We ran PET-MAD-S 1.6 (machine-learned potential) on TiWN (P3m1, #156) and found that its volume is 12.0 Å³/atom.
We ran LDA on ordered ZnS₀.₆Se₀.₄ (R3m, #160) and found that its volume is 19.7 Å³/atom.
We ran PBE on the (010) Sn₅Sb surface (Cm, #8) (9.1-Å-thick slab) and found that its work function is 4.10 eV.
When the (100) titanium monosilicide surface (Cmmm, #65) (10.8-Å-thick slab) is calculated with PBEsol (remark: doubtful), the density of states within about 0.2 eV of the Fermi level is 0.641 states/eV per atom.